DFT results

We ran B2GP-PLYP-D3(BJ)//ωB97X-D3(BJ) on the gas-phase dissociation 1-C4H8 → allyl + CH3 (parent molecule: 1-butene, allyl: allyl radical) (remark: not checked against measurements) and found that its bond dissociation energy D_0 is 3.09 eV.
When a surface S atom (bonded to H and Zn, and to Hf of the adsorbate; accepting an H bond from S, donating an H bond to S; level with the adsorbate-free surface's top heavy atom) beside the adsorbed product of the step S-H* + Hf(NMe2)4 → S-Hf(NMe2)3* + HNMe2 on zinc-blende ZnS(110), with one H2S for each top Zn, a third of them split into SH and H (coverage 0.82 per nm²) is calculated with r2SCAN+rVV10 (remark: the surface is metastable, as it has a lower form; the product may have lower forms), the interatomic distance between bonded S and H atoms is 1.36 angstrom, the interatomic distance between bonded S and Zn atoms is 2.31 angstrom, the r(S_surf–Hf_ads) is 2.72 angstrom, the hydrogen-bond distance to the H of the donor S–H group is 2.68 angstrom and the H···acceptor distance of the hydrogen bond donated to S is 2.33 angstrom.
We ran HSE06 on r2SCAN+rVV10 geometries on Hf<sub>0.5</sub>Zr<sub>0.5</sub>O<sub>2</sub> (polar orthorhombic Pca2₁) doped with Ga on 6.25% of the cation sublattice and charge-balanced by vacancies on 1.56% of O sites (clamped to the polar phase's (001) plane at -1% biaxial strain, in its own lowest orientation, one quasi-random Hf15Zr15Ga2O63 cell) (remark: not checked against measurements) and found that its energy above the polar Pca2_1 film is 0.0 meV per formula unit.
When an In atom (bonded to 6 O at 2.09 to 2.46 Å) in amorphous oxide with a metal composition of In:Ga:Zn = 2:1:2 (defect-free, quenched sample 2) is calculated with r2SCAN with semicore states (remark: such values missed their lab check, which had only other elements; a learned potential made the glass), the ¹¹⁵In quadrupolar coupling constant C_Q is 283 MHz.